DFT results

When trigonal CoPtAsO6 [P312] is calculated with r2SCAN+U, the density is 8.42 g/cm³ and the energy above competing phases is 189 meV/atom. We ran DFT-r2SCAN on orthorhombic Ba3Rh3Tl [Cmcm] and found that its volume is 28 Å³ per atom. When orthorhombic SmIrSb [Pnma] is calculated with r2SCAN+rVV10, the shear modulus is 56 GPa and the Young's modulus is 147 GPa. We ran optB86b-vdW on SrPdIn2 [Cmcm] and found that its energy of formation is -0.6 eV per atom.